Calculated properties

NaGdTi2O6 in Pmn21, #31
functional: DFT (r2SCAN)
mean local plus induced spin moment per Gd atom: 7 Bohr magnetons

TlPbCo2Br8 in R-3, #148
functional: DFT (r2SCAN)
mean local plus induced spin moment per Co atom: 3.49 Bohr magnetons

Ba2LaPdO6 in Fm-3m
functional: DFT (r2SCAN)
mean local plus induced spin moment per Pd atom: 1 Bohr magnetons

VAlB in Cmcm, #63
functional: DFT (r2SCAN)
mean local plus induced spin moment per V atom: 0.24 Bohr magnetons

La2TiVO6 in P21/c, #14
functional: r2SCAN+U
mean local plus induced spin moment per V atom: 3 Bohr magnetons

Ca2TaVO6 in P-1, #2
functional: r2SCAN+U
mean local plus induced spin moment per V atom: 2 Bohr magnetons

MnF5 in Pbcm, #57
functional: r2SCAN+U+rVV10
mean local plus induced spin moment per Mn atom: 2 Bohr magnetons

AcMn2O6 in P-31m, #162
functional: DFT (r2SCAN)
mean local plus induced spin moment per Mn atom: 2.49 Bohr magnetons

Rb2NaMnF6 in I4/mmm, #139
functional: r2SCAN+U
mean local plus induced spin moment per Mn atom: 4 Bohr magnetons

Sc2C in R-3m, #166
functional: DFT (r2SCAN)
mean local plus induced spin moment per Sc atom: 0.08 Bohr magnetons

Ca2CoSbO6 in P21/c, #14
functional: r2SCAN+U
mean local plus induced spin moment per Co atom: 4 Bohr magnetons

Pd3Pt in Cmmm, #65
functional: DFT (r2SCAN)
mean local plus induced spin moment per Pt atom: 0.32 Bohr magnetons